First-principles data

| crystal | case | theory | maximum host-atom displacement [angstrom] | energy penalty for host lattice deformation [eV] |
|---|---|---|---|---|
| transition state for diffusion of B into the Al-terminated θ-CuAl2(001) surface | 1.4 boron atoms nm⁻², on the path linking the energetically preferred shallow (≤ 2.15 Å) and deeper (2.15–4.3 Å) subsurface positions | rev-vdW-DF2 | 0.55 | 0.90 |